Simulation summary

ordered Hf₀.₅Ti₀.₅PdCdZn [Pmm2, #25], 2/2 SL / PBEsol (remark: doubtful: the average over energy may be far from the value at the Fermi level itself, and can even change the other way) / density of states within about 0.4 eV of the Fermi level 0.655 states/eV per atom
LiCdB₂ (lithium cadmium boride) [P3̄m1, #164], 2/2 SL / PET-OMat-S (machine-learned potential) / volume 12.6 Å³ per atom